Calculated properties

formula & case & functional & remark & Δφ$_{bn}$ (positive if EWF rises) [eV] \\
\hline
substitutional Ti_Hf defect in an o-Hf$_{0.5}$Zr$_{0.5}$O$_{2}$ stack with TiN(111) contacts on both sides and 5.6×10¹⁴ cm⁻² of additional O & 3.0 Å into the orthorhombic Hf$_{0.5}$Zr$_{0.5}$O$_{2}$ from the electrode's terminating plane at interface 1, site bound to 7 O atoms, 6.3×10¹³/cm² & DFT-PBEsol & one site in one model; the oxide holds a little charge at the Fermi level; only its sign was checked against measurements & 0.07 \\